First-principles data

## underdense amorphous InGaZnO4 of density 5.53 g/cm³, In atom (bonded to 5 O; to 6 O without the defect; 2.40 Å from the defect) at an O vacancy (charge +2; the missing O was bonded to 2 In and 1 Ga; nearest metals In at 2.2 Å, Ga at 2.3 Å, In at 2.4 Å, In at 3.3 Å and Ga at 3.6 Å)
r²SCAN results
remark: not checked against measurements; a learned potential made the glass; without the cell's charged background, about 0.2 eV higher per unit of positive charge; with the core hole its sign may differ
initial-state contribution to the In 1s binding energy shift from the average over In atoms in the defect-free film: 0.14 eV
initial-state chemical shift of the In 1s XPS binding energy from the same atom's defect-free value: 0.30 eV

## amorphous In-Ga-Zn oxide (In:Ga:Zn = 10:1:1), In atom (bonded to 6 O; 3.85 Å from the defect) at interstitial H (charge -1; as a hydroxyl; nearest metals In at 2.6 Å, In at 2.6 Å, In at 2.6 Å, In at 2.7 Å and In at 3.4 Å)
r²SCAN results
remark: not checked against measurements; a learned potential made the glass; it may ionize in a larger cell; metals trap two of the electrons, and in HSE06 such forms are almost never as stable as charge +1; without the cell's charged background, about 0.2 eV higher per unit of positive charge; with the core hole its sign may differ
initial-state contribution to the In 1s binding energy shift from the average over In atoms in the defect-free film: -0.40 eV
initial-state chemical shift of the In 1s XPS binding energy from the same atom's defect-free value: -0.07 eV

## amorphous form of In2O3, In atom (bonded to 6 O; 3.73 Å from the defect) at an O vacancy (charge 0; the missing O was bonded to 4 In; nearest metals In at 1.8 Å, In at 2.0 Å, In at 2.6 Å, In at 3.0 Å and In at 3.7 Å)
r²SCAN results
remark: not checked against measurements; a learned potential made the glass; it may ionize in a larger cell; with the core hole its sign may differ
initial-state contribution to the In 1s binding energy shift from the average over In atoms in the defect-free film: -0.12 eV
initial-state chemical shift of the In 1s XPS binding energy from the same atom's defect-free value: -0.13 eV

## amorphous In-Zn oxide (In:Zn = 1:1), In atom (bonded to 5 O; 2.63 Å from the defect) at interstitial H (charge +1; as a hydroxyl; nearest metals In at 2.3 Å, Zn at 2.5 Å, In at 2.6 Å, In at 2.6 Å and In at 2.9 Å)
r²SCAN results
remark: not checked against measurements; a learned potential made the glass; without the cell's charged background, about 0.2 eV higher per unit of positive charge; with the core hole its sign may differ
initial-state contribution to the In 1s binding energy shift from the average over In atoms in the defect-free film: 0.10 eV
initial-state chemical shift of the In 1s XPS binding energy from the same atom's defect-free value: 0.04 eV

## amorphous indium gallium zinc oxide with an atomic ratio of In:Ga:Zn = 4:1:1, In atom (bonded to 6 O; 3.83 Å from the defect) at interstitial H (charge -1; as a hydroxyl; nearest metals In at 2.3 Å, Zn at 2.4 Å, In at 2.5 Å, Zn at 2.5 Å and In at 2.7 Å)
r²SCAN results
remark: not checked against measurements; a learned potential made the glass; it may ionize in a larger cell; metals trap two of the electrons, and in HSE06 such forms are almost never as stable as charge +1; without the cell's charged background, about 0.2 eV higher per unit of positive charge; with the core hole its sign may differ
initial-state contribution to the In 1s binding energy shift from the average over In atoms in the defect-free film: -0.14 eV
initial-state chemical shift of the In 1s XPS binding energy from the same atom's defect-free value: 0.24 eV

## amorphous indium gallium zinc oxide with an atomic ratio of In:Ga:Zn = 5:1:3, In atom (bonded to 5 O; 3.92 Å from the defect) at an O vacancy (charge 0; the missing O was bonded to 3 In and 1 Zn; nearest metals In at 1.7 Å, In at 1.8 Å, In at 2.7 Å, Zn at 2.7 Å and In at 3.6 Å)
r²SCAN results
remark: not checked against measurements; a learned potential made the glass; with the core hole its sign may differ
initial-state contribution to the In 1s binding energy shift from the average over In atoms in the defect-free film: 0.38 eV
initial-state chemical shift of the In 1s XPS binding energy from the same atom's defect-free value: -0.03 eV

## amorphous In-Ga-Zn oxide (In:Ga:Zn = 4:2:3), In atom (bonded to 5 O; 3.28 Å from the defect) at an O vacancy (charge +2; the missing O was bonded to 4 In; nearest metals In at 2.3 Å, In at 2.3 Å, In at 2.6 Å, In at 2.6 Å and In at 3.3 Å)
r²SCAN results
remark: not checked against measurements; a learned potential made the glass; without the cell's charged background, about 0.2 eV higher per unit of positive charge; with the core hole its sign may differ
initial-state contribution to the In 1s binding energy shift from the average over In atoms in the defect-free film: 0.08 eV
initial-state chemical shift of the In 1s XPS binding energy from the same atom's defect-free value: 0.17 eV

## amorphous indium gallium zinc oxide with an atomic ratio of In:Ga:Zn = 2:1:1, In atom (with a share of the trapped electrons; neighbours O at 2.16, 2.18, 2.22 and 2.26 Å; nearest metal In at 2.80 Å; 3.87 Å from the defect) at interstitial H (charge -1; as a hydroxyl; nearest metals In at 2.6 Å, In at 2.7 Å, Zn at 2.8 Å, Ga at 2.8 Å and Zn at 3.2 Å)
r²SCAN results
remark: not checked against measurements; a learned potential made the glass; it may ionize in a larger cell; metals trap two of the electrons, and in HSE06 such forms are almost never as stable as charge +1; without the cell's charged background, about 0.2 eV higher per unit of positive charge; with the core hole its sign may differ
initial-state contribution to the In 1s binding energy shift from the average over In atoms in the defect-free film: -0.07 eV
initial-state chemical shift of the In 1s XPS binding energy from the same atom's defect-free value: -0.17 eV

## amorphous indium gallium zinc oxide with an atomic ratio of In:Ga:Zn = 3:1:2, In atom (bonded to 5 O; 2.86 Å from the defect) at an O vacancy holding two H (charge +2; as one H on metal and a hydroxyl; the missing O was bonded to 2 In, 1 Ga and 1 Zn; nearest metals In at 2.0 Å, In at 2.2 Å, Ga at 2.2 Å, Zn at 2.9 Å and Ga at 3.4 Å)
r²SCAN results
remark: not checked against measurements; a learned potential made the glass; without the cell's charged background, about 0.2 eV higher per unit of positive charge; with the core hole its sign may differ
initial-state contribution to the In 1s binding energy shift from the average over In atoms in the defect-free film: 0.13 eV
initial-state chemical shift of the In 1s XPS binding energy from the same atom's defect-free value: 0.19 eV